Simulation summary

* wet-etch step in which aqueous OH⁻ breaks the Ge-O bond of the SiGe oxide model Ge(OH)₂F-OSiH₃, microsolvated by 3 extra waters, 1 mol/L etchant, associative route: ωB97M-V/C-PCM//B3LYP-D4 (remark: this method missed its lab check) relative Gibbs energy of intermediate 1 (adduct, 25 °C, separated reactants = 0) -13.9 kJ/mol, ΔG‡(TS2, H transfer) measured from the separated reactants at 25 °C -5.8 kJ/mol, relative Gibbs energy of the adduct INT2 (25 °C, separated reactants as zero) -10.3 kJ/mol, Gibbs energy of the third reaction intermediate (adduct) minus the summed Gibbs energies of the individual reactants at 25 °C -73.9 kJ/mol, free energy of the Ge–O bond-breaking transition state TS4 relative to the isolated reactants at 25 °C -22.0 kJ/mol
* aqueous reaction of the HF₂⁻ anion with Zn(OH)(H₂O)₂-OZn(OH)(H₂O)₂ (a model cluster for oxides of In, Ga, Zn or Sn, including IGZO and ITO) that breaks the Zn-O bond, with 3 extra explicit water molecules and 1 M etchant, route where the new group first attaches to the metal: ωB97M-V/SMD//B3LYP-D4 (remark: this method missed its lab check; includes the metal's uptake of water; the metal may hold too few waters; forms with a further bridge, which can be much lower, were left out) Gibbs free energy at 25 °C of intermediate Int1 (after the metal binds a new ligand other than water, before bond cleavage) referenced to the infinitely separated reactants -35.3 kJ/mol, Gibbs free energy of TS2 (Zn–F bond formation) relative to the separated reactants at 25 °C -14.8 kJ/mol, ΔG(separated reactants → Int2) at 25 °C, with the bond still intact and a new ligand other than water on the metal -36.1 kJ/mol, Gibbs energy of the third transition state relative to the separated reactants (Zn-O forms and Zn-O breaks, 25 °C) 4.2 kJ/mol